Formula & Space group & System & Method & Computed band gap [eV] \\
\hline
Cs$_{2}$Ni$_{3}$P$_{2}$I$_{2}$ & Fmm2 & +1% biaxial strain in the (100) plane, other dimensions held & DFT (LDA) & 1.14 \\
Ca$_{3}$Zn$_{6}$As$_{3}$BiP$_{2}$ & P31m & +1.6% uniaxial strain along [11-20] & HSEsol & 0.91 \\